Computed values

compound  system  theory  remark  energy cost of removal at the easiest site found, with any ligands abstracted from the surface [eV]
Ge(110), with one H on each top Ge atom  removal of one surface atom as GeH(g), 1.36 nm² cell  HSE06//r2SCAN+rVV10  not checked against measurements; an upper bound  5.09
initially bare GaAs(110), after adsorbing 26.6 O per nm²  removal of one surface atom as AsO(g), 1.35 nm² cell  r2SCAN+rVV10  not checked against measurements; a rebuilt layer, which a real surface needn't reach; an upper bound  4.88
4H-SiC(000-1) with a full H monolayer on the surface C atoms, after 12.2 nm⁻² of the H have been replaced by Br  removal of one surface atom as SiBr(g), 0.98 nm² surface cell  RPBE//r2SCAN+rVV10  not checked against measurements; a rebuilt layer, which a real surface needn't reach; an upper bound; on the hexagonally stacked one of this polytype's two terraces  3.02
AlN(0001) with 75% of the surface Al atoms terminated by OH and 25% by H2O, after adsorption of 8.0 HF/nm²  removal of one surface atom as NH3(g), 1.00 nm² surface cell  r2SCAN+rVV10  not checked against measurements; a rebuilt layer, which a real surface needn't reach; an upper bound; the polar slab has an unscreened field; the starting surface has a lower form  2.29